First-principles data

At the transition-state theory on r2SCAN+rVV10 level, the reaction O-[C4H12NSi]* + MoF6 → O-MoF5* + [C4H12NSi]F at a full inhibitor layer of bis(dimethylamino)dimethylsilane (bound by SiMe2(NMe2)2 + H* → SiC4H12N* + C2H7N; 2.1 per nm²), less one molecule per cell, on amorphous SiO₂ with 4.1 OH/nm² (A = 1.45 nm², P = 10 Pa) (remark: not checked against measurements; its electronic state is in doubt; one patch of a glass that a learned potential made; the reference layer relaxed to a lower form; the slab has a lower form; with estimated vibrations) shows a log10(A / s⁻¹) for the reaction from the adsorbed state at 400 °C of 12.0 and a log10 k_fwd (k_fwd in s⁻¹, adsorbed reactant) at 400 °C of -2.1.
According to transition-state theory on r2SCAN+rVV10, the reaction aniline → NHPh* + H* (by N-H scission) on amorphous Al₂O₃ with a surface F density of 7.2 nm⁻² (A = 1.11 nm², P = 10 Pa) (remark: this method missed its lab check on sticking probabilities; includes a rearrangement of the surface; one patch of a glass that a learned potential made; the slab has a lower form; with estimated vibrations) has a log10(A / s⁻¹) for the reaction from the adsorbed state at 250 °C of 13.0 and a log10 k_fwd (k_fwd in s⁻¹, adsorbed reactant) at 250 °C of -4.7.
At the transition-state theory on r2SCAN+rVV10 level, the reaction aniline → C6H6N* + H* (by C-H scission, with the H going to the surface's N) on TiN(100) (clean surface) (A = 1.16 nm², P = 10 Pa) (remark: this method missed its lab check on sticking probabilities; with estimated vibrations) shows a log10(A / s⁻¹) for the reaction from the adsorbed state at 250 °C of 12.7 and a log10 k_fwd (k_fwd in s⁻¹, adsorbed reactant) at 250 °C of -0.2.
At the transition-state theory on r2SCAN+rVV10 level, the reaction Hf(NMe2)4 → Hf(NMe2)3* + NMe2* (Hf(NMe2)4 = tetrakis(dimethylamido)hafnium) at a full inhibitor layer of butylphosphonic acid (bound by BuPO3H2 + OH* → PC4H10O3* + H2O; 5.6 per nm²) on Cu2O(100) with 5.6 bridging OH per nm² (a model of copper's native oxide) (1.43 nm² cell, gas at 10 Pa) (remark: not checked against measurements; a surface atom is drawn up, over an unknown barrier; an inhibitor lifts off the surface, over an unknown barrier; from a constrained structure, not a true saddle; includes a rearrangement of the surface; its electronic state is in doubt; with estimated vibrations) shows a log10(A / s⁻¹) for the reaction from the adsorbed state at 250 °C of 10.4 and a log10 k_fwd (k_fwd in s⁻¹, adsorbed reactant) at 250 °C of -52.5.
According to transition-state theory on r2SCAN+rVV10, the reaction O-H* + HfI4 → O-HfI3* + HI at a full inhibitor layer of ethanol (bound by EtOH + OH* → C2H5O* + H2O; 5.9 per nm²), less one molecule per cell, on amorphous HfO₂ with 6.7 OH/nm² (A = 1.19 nm², P = 10 Pa) (remark: not checked against measurements; a lower path may exist; an unconfirmed saddle; one patch of a glass that a learned potential made; with estimated vibrations) has a log10(A / s⁻¹) for the reaction from the adsorbed state at 250 °C of 12.0 and a log10 k_fwd (k_fwd in s⁻¹, adsorbed reactant) at 250 °C of -0.7.
At the transition-state theory on r2SCAN+rVV10 level, the reaction Hf(NEtMe)4 → Hf(NEtMe)3* + NEtMe* (Hf(NEtMe)4 = tetrakis(ethylmethylamido)hafnium) at a full inhibitor layer of acetic acid (bound by AcOH → C2H3O2* + ½ H2; 7.6 per nm²), less one molecule per cell, on clean Ru(0001) (A = 1.57 nm², P = 10 Pa) (remark: not checked against measurements; from a constrained structure, not a true saddle; with estimated vibrations) shows a log10(A / s⁻¹) for the reaction from the adsorbed state at 250 °C of 9.7 and a log10 k_fwd (k_fwd in s⁻¹, adsorbed reactant) at 250 °C of -23.3.
According to transition-state theory on r2SCAN+rVV10, the reaction [C2H6N]* + HfCl4 → Cl* + [C2H6N]HfCl3 at a full inhibitor layer of tris(dimethylamino)(methyl)silane (bound by SiMe(NMe2)3 → SiC5H15N2* + C2H6N*; 1.3 per nm²) on clean W(110) (A = 1.48 nm², P = 10 Pa) (remark: not checked against measurements; an unconfirmed saddle; with estimated vibrations) has a log10(A / s⁻¹) for the reaction from the adsorbed state at 250 °C of 11.3 and a log10 k_fwd (k_fwd in s⁻¹, adsorbed reactant) at 250 °C of -3.8.
According to transition-state theory on r2SCAN+rVV10, the reaction F* + RuO4 → RuO4F* (bound by one of its O in the place of that F) on amorphous Si₃N₄ surface with 4.3 F atoms and 4.3 NH groups per nm² (A = 1.16 nm², P = 10 Pa) (remark: this method missed its lab check on sticking probabilities; a higher saddle may lie on the way; its edge-sharing tetrahedra may be unusually reactive; one patch of a glass that a learned potential made; the slab has a lower form; with estimated vibrations) has a log10(A / s⁻¹) for the reaction from the adsorbed state at 250 °C of 11.1 and a log10 k_fwd (k_fwd in s⁻¹, adsorbed reactant) at 250 °C of -2.9.
According to transition-state theory on r2SCAN+rVV10, the reaction O-H* + Hf(NMe2)4 → O-Hf(NMe2)3* + HNMe2 (Hf(NMe2)4 = tetrakis(dimethylamido)hafnium) at a full inhibitor layer of butanal (bound by butanal + H* → C4H9O*; 3.0 per nm²) on hydroxylated monoclinic ZrO2(-111), with 4.5 bridging OH per nm² (1.33 nm² cell, gas at 10 Pa) (remark: not checked against measurements; an unconfirmed saddle; with estimated vibrations) has a log10(A / s⁻¹) for the reaction from the adsorbed state at 250 °C of 7.7 and a log10 k_fwd (k_fwd in s⁻¹, adsorbed reactant) at 250 °C of -1.8.
According to transition-state theory on r2SCAN+rVV10, the reaction [CH3O3S]* + HfCp(NMe2)3 → NMe2* + [CH3O3S]Hf(C5H5)(NMe2)2* (HfCp(NMe2)3 = (cyclopentadienyl)tris(dimethylamido)hafnium) at a full inhibitor layer of methanesulfonic acid (bound by MeSO3H → CH3SO3* + ½ H2; 5.4 per nm²), less one molecule per cell, on bare Cu(111) (1.48 nm² cell, gas at 10 Pa) (remark: not checked against measurements; an unconfirmed saddle; the reference layer relaxed to a lower form; with estimated vibrations) has a log10(A / s⁻¹) for the reaction from the adsorbed state at 250 °C of 12.7 and a log10 k_fwd (k_fwd in s⁻¹, adsorbed reactant) at 250 °C of -0.3.
According to transition-state theory on r2SCAN+rVV10, the reaction Ge-H* + Si2H6 → Ge-SiH3* + SiH4 on Si0.5Ge0.5(100)-(2×1), with one H on each dimer atom (1.22 nm² cell, gas at 10 Pa) (remark: this method missed its lab check on sticking probabilities; one random arrangement of the alloy; with estimated vibrations) has a log10(A / s⁻¹) for the reaction from the adsorbed state at 250 °C of 12.5 and a log10 k_fwd (k_fwd in s⁻¹, adsorbed reactant) at 250 °C of -7.3.
According to transition-state theory on r2SCAN+rVV10, the reaction HfCl4 → HfCl3* + Cl* at a full inhibitor layer of butanethiol (bound by BuSH + OH* → C4H9S* + H2O; 5.7 per nm²), less one molecule per cell, on model of the native oxide film on cobalt, wurtzite CoO(0001) with bridging OH at a surface density of 5.7 nm⁻² (A = 1.40 nm², P = 10 Pa) (remark: not checked against measurements; from a constrained structure, not a true saddle; the top may be a constrained point on the way into the layer; with estimated vibrations) has a log10(A / s⁻¹) for the reaction from the adsorbed state at 250 °C of 12.3 and a log10 k_fwd (k_fwd in s⁻¹, adsorbed reactant) at 250 °C of -2.4.